First-principles data

DFT (r2SCAN) gives CoNi2 (Cmcm) a vL (polycrystal) of 6.116 km s⁻¹, a shear sound speed (polycrystalline) of 3.207 km s⁻¹ and a Debye temperature from elastic constants of 486.1 K. DFT (r2SCAN) gives Rh3Pt2Ni (C2/m, no. 12) a vL (polycrystal) of 5.195 km s⁻¹, a shear sound speed (polycrystalline) of 2.812 km s⁻¹ and a Debye temperature from elastic constants of 388.5 K. MACE-MPA-0 (machine-learned potential) predicts that ZrRuOsAl (F-43m) (on the lattice of ZrRuFeAl) has a vL (polycrystal) of 6.153 km s⁻¹, a shear sound speed (polycrystalline) of 3.259 km s⁻¹ and a Debye temperature from elastic constants of 439.2 K. MACE-MPA-0 (machine-learned potential) predicts that LaAuCu4 (F-43m, no. 216) has a vL (polycrystal) of 3.620 km s⁻¹, a shear sound speed (polycrystalline) of 1.728 km s⁻¹ and a Debye temperature from elastic constants of 228.4 K.